DFT results

crystal  space group  case  functional  remark  result
ZrHf2C3  No. 12  neutral point defect Va_Zr, 24-atom cell, from the pure elements  r2SCAN-L  doubtful: it includes the strain energy of another functional's geometry  defect formation energy 9.20 eV
Zr4N3  No. 139  -  DFT-PBEsol  -  minimum optical phonon frequency ω_min at the Γ point (imaginary modes negative) 179.3 cm⁻¹
Sc5Ge3  P63/mcm  -  SCAN+rVV10  -  average DOS within approximately ±0.4 eV of the Fermi level 0.590 states/eV per atom
CuNi2Pt4Co  No. 99  -  DFT (LDA)  -  average DOS within approximately ±0.4 eV of the Fermi level 1.314 states/eV per atom; spin polarisation near the Fermi level -27.41 %; largest on-site spin moment 1.806 μ_B
Sc3Te4  No. 65  point defect Cl_Te (5-fold site), 1 in 16  DFT-PBEsol  -  average DOS within approximately ±0.4 eV of the Fermi level 0.424 states/eV per atom
W6Ta  No. 139  (101)-oriented surface, 9.4 Å film  optB86b-vdW  -  workfunction 4.30 eV
lead diselenide  No. 140  vanadium at the lead position, 6.25% V  DFT (LDA)  doubtful: the moment doesn't fit the electron count, so bands are partly filled on this k-mesh  total spin magnetic moment of the cell 2 μ_B; largest on-site spin moment 1.869 μ_B
Sn7Ni3  No. 229  neutral point defect Sn_Ni, 40-atom cell, Sn-rich  SevenNet-l3i5 (machine-learned potential)  -  defect formation energy 0.93 eV
Ag3Au5Ga6  Amm2  -  DFT-r2SCAN  -  average volume per atom 17.6 Å³/atom
Bi2SnHg  -  thin film exposing the (11-20) face, about 9 Å thick ({110} on the underlying cubic axes), with Cd for the outermost Hg  AM05  doubtful  average DOS within approximately ±0.2 eV of the Fermi level 0.582 states/eV per atom
Li2KAsBr6  No. 148  (11-20)-oriented surface, 10.0 Å film  PBEsol+D3  -  calculated minimum direct band gap 2.381 eV
Co4Pt6Ni2Cu3Au  P1  -  EAM (force field)  -  average volume per atom 12.7 Å³/atom